Simulation summary

r²SCAN gives a Ga atom (bonded to 6 O; to 5 O without the defect; 3.81 Å from the defect) at interstitial H (charge -1; as H on metal; nearest metals In at 1.7 Å, Ga at 2.6 Å, In at 2.8 Å, In at 3.0 Å and In at 3.4 Å) in amorphous In-Ga-O with In:Ga = 2:1 (remark: such values missed their lab check; a learned potential made the glass; usually not the lowest form at this charge; includes a lasting rearrangement of the glass) a ⁷¹Ga quadrupolar coupling constant C_Q of -22.4 MHz and an electric field gradient asymmetry parameter of 0.66.
HSE06 on r2SCAN geometries gives the 102 O atoms in amorphous In-Zn-O with In:Zn = 5:1 (defect-free, melt-quenched sample 7) (remark: such values missed their lab check; a learned potential made the glass) an avg. ¹⁷O QCC magnitude (C_Q, all sites) of 3.09 MHz, a magnitude of the ¹⁷O quadrupole coupling constant C_Q averaged over the 30 atoms with 3 metal nearest neighbors of 4.52 MHz and a magnitude of the ¹⁷O quadrupole coupling constant C_Q averaged over the 72 atoms with 4 metal nearest neighbors of 2.49 MHz.
DD-PBE0 on HSE06 geometries predicts that the scandium–arsenic complex (Sc_Ga–As_N) in gallium mononitride (charge +2, spin 1, about Cs symmetry, nucleus: Ga with 4 N at 1.92 to 1.97 Å, 5.01 Å from the atom with the most spin, mean of 2 alike) (remark: rough, as it's sensitive to the k-mesh; the isotropic part lacks core polarization) has an A_iso(⁶⁹Ga) of -10.1 MHz and a dipolar hyperfine coupling T(⁶⁹Ga) (A∥ = A_iso + 2T) of 2.52 MHz.
harmonic transition-state theory on RPBE//rev-vdW-DF2 gives the reaction Ni(CH2CHCH2)(Cp)* → Ni(CH2CHCH2)* + (Cp)* on Ni/Si-terminated NiSi(111) precovered with 3.5 CH3 per nm² (1.16 nm² of surface per periodic cell) (remark: the layer rearranges into a higher form than its reference, and a lower one may exist; the barrier may be far too high, as the path may not begin at the reactant's lowest pose; may be too fast, as any rise to the separated fragments isn't counted; the reactant is unbound in this method, so this means little) a log10 of the forward rate constant in s⁻¹ at 200 °C of 1.4, a log10 of the forward rate constant in s⁻¹ at 300 °C of 3.4 and a log10 of the forward rate constant in s⁻¹ at 400 °C of 4.7.
HSE06 on r2SCAN geometries gives a Ga atom (bonded to 4 O; 3.55 Å from the defect) at an O vacancy (charge +2; the missing O was bonded to 3 Ga; nearest metals Ga at 2.1 Å, Ga at 2.4 Å, Ga at 3.0 Å, Ga at 3.1 Å and Ga at 3.6 Å) in amorphous In-Ga oxide (In:Ga = 1:5) (remark: such values missed their lab check; a learned potential made the glass; includes a lasting rearrangement of the glass) a ⁷¹Ga quadrupolar coupling constant C_Q of 29.2 MHz.
r2SCAN ΔSCF on r2SCAN+rVV10 geometries gives a C atom (bonded to 2 H, C and S) of intact adsorbed EtSH on clean 4H-SiC (11-20) (θ = 0.93 nm⁻²) (remark: not checked against measurements; at best metastable, as a reacted form is lower; less sure, as electrons probably drifted into a level that the hole pulls down) a ΔBE(C 1s) relative to C bonded to 2 H, C and S in gaseous C2H5SH of -0.33 eV and a final-state (screening) part of the C 1s shift (relative to C bonded to 2 H, C and S in gaseous EtSH) of -1.85 eV.
r²SCAN gives cleavage fracture on (211) planes in strontium monoxide (Fm-3m) (cleaved with a step, in-plane cell dimensions 7.30 × 8.94 Å) (remark: not checked against measurements; may depend on the slab's thickness) a Griffith work of fracture after relaxation (both fracture surfaces together, lowest-energy structure identified by r2SCAN) of 2.63 J/m2.
r²SCAN gives interstitial P in ZrSi2 (Cmcm) (most stable site, P takes a site of Si and pushes that atom out, P next to 3 Si and 4 Zr, host Si displaced off the lattice sites, P taken from PH3 with release of H2) (remark: not checked against measurements) a solution energy E_sol excluding zero-point energy of 2.98 eV and a zero-point-corrected energy of solution ΔE_sol of 2.79 eV.
RPBE gives a single Ga adatom on bare θ-TaN(0001), ending in Ta (remark: the same calculation in r2SCAN+rVV10 missed its lab check on barriers) an adatom migration barrier for hopping in the most favorable direction of 0.189 eV.
RPBE predicts that Mn on Si at the coincident-site interface of tetragonal MoSi₂ (110) and β Si₃N₄ (0001) (area per solute 0.53 nm², supercell with 3:1 surface cells, rotation angle 29.9°, in-plane strains in Si₃N₄ of 3.1% and 2.8%) (remark: the same calculation in r2SCAN missed its lab check; an idealized interface, with no sites tried inside the Si3N4; the fracture surfaces are metastable) has an effect of solute on work of separation, per solute atom, Rice-Wang (positive = cohesion-enhancing, negative = embrittling), MoSi₂-side fracture surface carrying the solute of -0.16 eV.
PBEsol predicts that a manganese interstitial defect in gallium monoarsenide (in the lowest-energy configuration along its migration path) (remark: a rival form or path lies close; the same calculation in r2SCAN missed its lab check) has a lowest diagonal component of the elastic dipole tensor in its principal axes, for charge state +1 and a Fermi level at the valence band edge (positive if it swells the crystal) of 4.1 eV, an intermediate principal double-force moment of the defect (elastic dipole, positive = expansive), charge +1, Fermi level at the top of the valence band of 5.9 eV and an elastic dipole tensor, max. principal value (q = +1, EF at VBM, > 0 for expansion) of 7.9 eV.
r2SCAN+rVV10 gives the band of the antisymmetric C-H stretch of CH3 bonded to C (the higher in wavenumber of 2 such; one mode per cell) at the reacting site after the step O-MoCl4* + BEt3 → O-MoEtCl3* + BEt2Cl (earlier: MoCl5 binds at O-H and loses Cl as HCl) on α-cristobalite SiO2(101) with 4.9 single silanols per nm² (1.6 nm² cell) (remark: the product may have lower forms) an average length of the stretching bonds of 1.095 Å and a Cartesian harmonic force constant k coupling the two atoms along their bond of 29.4 eV/Å².